ZrNaS2 [P6_3/mmc] was studied in PBE, from the Fermi surface, where its ⟨ħω_p⟩ equals 3.80 eV.

Within PBE, from the Fermi surface, NbPdSi [Pnma] is found to have a ⟨ħω_p⟩ of 2.66 eV.